Ge₈SSe₅Te₂ [No. 6]; rev-vdW-DF2; electron effective mass 0.22 m0